{"formula": "Au7Ag2", "sg": "P-31m", "xc": "r2SCAN+SOC", "density of states N(E) averaged over approximately EF ± 0.4 eV [states/eV per atom]": 0.273}
{"formula": "In", "sg": "P63/m", "xc": "r2SCAN", "density of states N(E) averaged over approximately EF ± 0.4 eV [states/eV per atom]": 0.456}
{"formula": "Sr2ScPd7P3", "sg": "I-4m2", "xc": "HSE12s", "density of states N(E) averaged over approximately EF ± 0.4 eV [states/eV per atom]": 0.323}
{"formula": "ZnNbF6", "sg": "R-3", "xc": "SOGGA", "remark": "doubtful: the average over energy may be far from the value at the Fermi level itself, and can even change the other way", "density of states N(E) averaged over approximately EF ± 0.4 eV [states/eV per atom]": 0.979}